DFT results

At the DFT-LDA level, the As_Ga defect in chalcopyrite copper gallium telluride (1-in-8 replacement) (remark: doubtful: it includes the strain energy of another functional's geometry) shows a substitution energy E_sub of 1.75 eV. At the SCAN level, the P_Sb defect in Bi₃SbS₂Te₄ in Pm (1-in-4 replacement) (remark: doubtful: it includes the strain energy of another functional's geometry) shows a substitution energy E_sub of 0.60 eV.